CuMnO2 (C2/m): calculated and measured properties

Density: calculated: r2SCAN 5.46 g/cm³; PBEsol 5.537 g/cm³; r2SCAN+U 5.4 g/cm³; r2SCAN+U+rVV10 5.46 g/cm³; PBE 5.28 g/cm³; r2SCAN+rVV10 5.53 g/cm³; r2SCANh 5.46 g/cm³ | experiment: 5.49 g/cm³ (crednerite, calculated from cell); 5380 kg/m³, or 5.38 g/cm³ (crednerite); 5.3 g/cm³ (crednerite); 5.46 g/cm³ (crednerite, calculated from X-ray cell)